According to MS2, an oxygen dopant on a nitrogen site (site 4 of 4) in alpha-trisilicon tetranitride (on 1 of 16 sublattice sites) (remark: doubtful: it includes the strain energy of another functional's geometry) has a substitution energy of 1.56 eV.

According to PBE, a zinc dopant on an aluminum site (site 2 of 4) in orthorhombic InAl4As4Sb (space group #44) (on 1 of 12 sublattice sites) (remark: doubtful: it includes the strain energy of another functional's geometry) has a substitution energy of 0.80 eV.

According to PBEsol, a phosphorus dopant on a nitrogen site in hexagonal TaMoCN (space group #187) (on 1 of 8 sublattice sites) has a substitution energy of 1.75 eV.

At the PBE level, a nitrogen dopant on an oxygen site (site 1 of 4) in trigonal ordered Mg0.25Zn0.75O (space group #156) (on 1 of 16 sublattice sites) shows a substitution energy of 4.83 eV.

According to r2SCAN, a lead dopant on a lithium site in tetragonal Na2Li2Ba3SrH12 (space group #115) (on 1 of 4 sublattice sites) (remark: doubtful: it includes the strain energy of another functional's geometry) has a substitution energy of 4.55 eV.

At the r2SCAN level, an aluminum dopant on a silicon site (site 4 of 7) in trigonal Ge5Si7 (space group #156) (on 1 of 21 sublattice sites) (remark: doubtful: it includes the strain energy of another functional's geometry) shows a substitution energy of 0.56 eV.

At the PET-OMat-S (machine-learned potential) level, Br substituting for Cl in Na3OCl (space group Pm-3m) (1 in 8) shows a substitution energy of 0.42 eV.

According to PBE, a bismuth dopant on a tantalum site in θ-tantalum(III) nitride (space group #187) (on 1 of 18 sublattice sites) has a substitution energy of 6.75 eV.